Computed values

compound	case	method	remark	E(adsorbed products before desorption) − E(separated reactants) [eV]	desorption energy of the gas-phase product [eV]
hydroxylated monoclinic HfO₂(-111), with 2.3 terminal OH and 2.3 bridging OH per nm²	reaction O-SiH3* + H2O → O-SiH2(OH)* + H2 (co-reactant's ligand exchange; following O-H* + SiH3(NiPr2) → O-SiH3* + HNiPr2; the grafted Si is bonded to two O of the surface), A_cell = 1.31 nm²	rev-vdW-DF2//r²SCAN+rVV10	not checked against measurements; a state may be no true minimum	-1.80	0.14